Simulation summary

1. t-HfO2 (110) slab in vacuum (P42/nmc, 8 cation layers), indexed on a 3.6 × 3.6 × 5.2 Å cell, with 2 H2O taken up on each face per 26 Å² cell: HSE06 on r2SCAN+rVV10 geometries (remark: not checked against measurements; it may have no barrier to the lower form; sensitive to the arrangement of H; only metastable; the k-mesh can miss a band edge) average bulk-based EA of the two surfaces 0.41 eV
2. a free-standing (111) film of 2 cation layers cut from polar orthorhombic (Pca21) Hf0.5Zr0.5O2, polar axis c, Hf and Zr in alternate planes, with 4 H2O taken up on each face and 1 × (H⁺ taken off on the positive face and H⁺ added on the negative face) per 45 Å² cell: HSE06 on r2SCAN+rVV10 geometries (remark: not checked against measurements; some molecules are loosely bound and turn easily; sensitive to the arrangement of H; the k-mesh can miss a band edge) electron affinity from the bulk CBM at the positive polar surface 1.24 eV, electron affinity of the P− face measured from the bulk EC 0.17 eV